interstitial H near the interface of Al2O3 on In-terminated InP(001), 4.4 Å into the amorphous Al2O3 from interface 1, the upper cation-terminated (001) face of InP against Al2O3, bonded to 1 O at charge +1, bonded to 2 Al at charge -1
functional: HISS
remark: one site in one model; shallow levels aren't counted; its depth differs with its charge
charge state stable throughout the band gap of InP: 1 e